[DFT (PBEsol)] SiSn in Cm, -2% biaxial strain in the (100) plane: mean atomic volume = 26 Å³/atom
[RPBE] Rb4CuPBr3 in #187, at 2 GPa: mean atomic volume = 38 Å³/atom
[PBE+D3] LiBaGaP2 in #119, -2% axial strain in the [001] direction: mean atomic volume = 21 Å³/atom
[DFT (PBE)] SnGe2Si2 in #160, under biaxial strain of -3.6% in the (0001) plane (remark: doubtful: this method may have relaxed the cell to another structure than the given one): mean atomic volume = 24 Å³/atom
[r2SCAN meta-GGA] CdPb3S2Te2 in #35: mean atomic volume = 30 Å³/atom
[DFT (PBEsol)] Au3PdCu4Sn4 in Amm2: mean atomic volume = 17 Å³/atom
[PET-OMAD-S (machine-learned potential)] BaSrHf2O6 in #123, under biaxial strain of -2% in the (001) plane: mean atomic volume = 14 Å³/atom
[MACE-MPA-0 (machine-learned potential)] VNbO4 in #51, -3% axial strain in the [010] direction: mean atomic volume = 19 Å³/atom